Crystal  Symmetry  Case  Theory  E_vac − E_VBM [eV]
SnGeSi(11-20) slab  P3m1  6.2 Å slab, dangling bonds saturated with H  r2SCAN meta-GGA  4.79